[HSE06 on r2SCAN+rVV10 geometries] a free-standing (100) film of 6 cation layers cut from antipolar orthorhombic (Pbca) ZrO2, indexed on a 10.1 × 5.3 × 5.1 Å cell, with 1 × (O added as a peroxide) on each face per 27 Å² cell (remark: not checked against measurements; the bare film is only metastable): peroxide formation energy per added O, referenced to the clean slab and O₂ (negative = exothermic) = 0.268 eV, ionization energy shift with respect to the bare film (referenced to the bulk band edge, average of both faces) = 0.05 eV
[PBEsol on r2SCAN+rVV10 geometries] unsupported (010) nanosheet comprising 6 cationic layers of orthorhombic Pca21-Hf₀.₅Zr₀.₅O₂, polar axis c, Hf and Zr in alternate planes, with 2 HCl taken up on each face per 27 Å² cell (remark: not checked against measurements; the bare film is only metastable): total-energy change on adsorption per HCl added to the pristine slab (negative if stabilizing) = -1.737 eV
[PBEsol on r2SCAN+rVV10 geometries] freestanding (100)-oriented antipolar Pbca HfO₂ thin film with a thickness of 6 cation layers, indexed on a 10.0 × 5.2 × 5.0 Å cell, with 2 × (O added as a peroxide) on each face per 26 Å² cell (remark: not checked against measurements; the bare film is only metastable): peroxide formation energy per added O, referenced to the clean slab and O₂ (negative = exothermic) = 0.055 eV